When Sr₂AgIn₃ (Cm) is calculated with DFT (r2SCAN), the plasma frequency is 3.40 eV, the vF,rms is 4.96 ×10⁵ m/s, the interconnect figure of merit ρλ is 24.0 ×10⁻¹⁶ Ω m², the minimum unscreened plasma frequency is 2.79 eV, the maximum Drude plasma frequency is 4.04 eV and the ρλ product along the best axis is 18.4 ×10⁻¹⁶ Ω m².
When GdPdAl (P6̄2m) is calculated with DFT (r2SCAN), the ΔEf is -0.9 eV/atom.
When LaFe₂SnO₆ (P1) is calculated with r2SCAN+U shifted to the HSE06 gap, the refractive index at 589 nm normal to the ab plane is 2.19, the n (λ = 589 nm, E at 48° to b) is 2.27 and the index of refraction at 18° to the a-axis for a wavelength of 589 nm is 2.27.
When LiCrV(P2O7)2 (P1) is calculated with r2SCAN+U, the magnetisation μ0M is 0.18 T.
We ran DFT (r2SCAN) on V₂PtN (Cmcm) and found that its density of states at the Fermi level with spin-orbit coupling is 0.70 per eV per atom and its cohesive energy with SOC is 5.74 eV/atom.
When RbIn₂Sn₂Br₇ (Imm2) is calculated with hybrid DFT (HSE06), the calculated lowest direct bandgap is 1.93 eV, the calculated band-gap energy (incl. SOC) is 1.75 eV and the calculated lowest direct bandgap including spin-orbit interaction is 1.75 eV.
When Zr₄CuAl₂ (I4mm) is calculated with DFT (r2SCAN), the ΔEf is -0.3 eV/atom.
When Ni₂P₂Se₃S₃ (P1) is calculated with r2SCAN+rVV10, the CBM effective mass is 2.90 m₀.
When VRe (Pm3̄m) is calculated with DFT (r2SCAN), the absorption cross section per unit volume of a small sphere in water from 400 to 700 nm is 9.1 μm²/μm³ and the absorption cross section per unit volume of a small sphere in water from 700 to 1350 nm is 4.6 μm²/μm³.
We ran r2SCAN+rVV10 on anti-Ruddlesden-Popper Ba₄Sb₂O (I4/mmm) and found that its absolute value of eQV_zz/h at the oxygen nucleus is 3.15 MHz and its highest nuclear quadrupole resonance frequency of oxygen is 0.946 MHz.
When Rb₃Hg₂Cl₇ (I4/mmm) is calculated with r2SCAN+rVV10, the nearest-neighbour bond length d(Hg–Cl) is 2.57 Å and the nearest-neighbour bond length d(Rb–Cl) is 3.22 Å.
We ran DFT (r2SCAN) on Hf₃V₈Mo (R3m) and found that its Fermi-level density of states is 1.45 per eV per atom.
We ran hybrid DFT (HSE06) on Tl₆MoO₁₂ (R3̄) and found that its calculated band gap is 1.4 eV.
We ran DFT (r2SCAN) on SnTa₂O₆ (C2/m) and found that its second-order elastic constant C44 is 40.4 GPa, its second-order elastic constant C55 is 53.9 GPa, its second-order elastic constant C66 is 46.9 GPa, its second-order elastic constant C15 is 24.8 GPa, its second-order elastic constant C25 is 10.7 GPa and its second-order elastic constant C35 is 7.2 GPa.
We ran r2SCAN + spin-orbit coupling on VSe2 (P-6m2) and found that its magnetocrystalline anisotropy K is -0.92 MJ/m³ and its MCA energy is -0.36 meV per magnetic atom.
When K2Np2VS6 (C2/m) is calculated with r2SCAN+rVV10, the Nv at 300 K is 2.5e+20 cm^-3, the splitting between the top valence band and the next same-spin band is 0.10 eV and the E_VBM − E_VBM(opposite spin) is 1.63 eV.
When Bi₃ScS₆ (P2₁/m) is calculated with r2SCAN+rVV10, the electron effective mass for density of states calculations is 0.53 m₀, the electron effective density of states (Nc) at 300 K is 9.6e+18 cm^-3, the E_CB2 − E_CB1 is 0.46 eV, the valence-band hole effective mass is 1.2 m₀, the DOS effective mass m*_DOS (holes) is 1.2 m₀ and the Nv at 300 K is 3.3e+19 cm^-3.
When Ti₃NbIn₂ (Cmmm) is calculated with DFT (r2SCAN), the CIELAB lightness L* is 79, the redness (a*) is 2, the CIELAB yellow-blue coordinate b* is 4 and the chroma (C*ab) is 4.
We ran r2SCAN+rVV10 on the Mössbauer hyperfine parameters of 237Np in Rb₂Cu₂NpTe₄ (C2/m) and found that its neptunium isomer shift referenced to NpAl₂ is 9 mm/s.
When CsThBS4 (P21/m) is calculated with r2SCAN+rVV10, the electron effective mass for density of states calculations is 5.7 m₀, the electron effective density of states (Nc) at 300 K is 3.4e+20 cm^-3, the E_CB2 − E_CB1 is 0.18 eV, the valence-band hole effective mass is 1.1 m₀, the DOS effective mass m*_DOS (holes) is 3.9 m₀ and the Nv at 300 K is 1.9e+20 cm^-3.
We ran DFT (r2SCAN) on Y₂Pt₂Si₃ (Cmcm) and found that its CIELAB lightness L* is 74, its redness (a*) is 3, its CIELAB yellow-blue coordinate b* is -1 and its chroma (C*ab) is 3.
We ran DFT (r2SCAN) on Pd₂PtAg (R3̄m) and found that its CIELAB lightness L* is 84, its redness (a*) is 2, its CIELAB yellow-blue coordinate b* is 2 and its chroma (C*ab) is 3.
When Ca6Pt5Ag (Cmmm) is calculated with DFT (r2SCAN), the unscreened free-electron (Drude) plasma energy is 3.96 eV, the ħω of the lowest plasmon is 10.33 eV, the −Re(ε)/Im(ε) at a wavelength of 633 nm is 1.1, the opaque-surface solar absorptance α_sol is 33 %, the T_lum (film thickness 10 nm) is 36 % and the width of the hyperbolic frequency range is 0.00 eV.
When VW6Mo5 (Immm) is calculated with DFT (r2SCAN) (remark: metallic, and in good metals electrons carry most of the heat), the Pugh's ductility index (B/G) is 2.08, the longitudinal speed of sound is 5.73 km/s, the vt is 3.10 km/s, the Debye sound velocity vD is 3.46 km/s, the θD is 413 K and the κph,min is 1.1 W/m-K.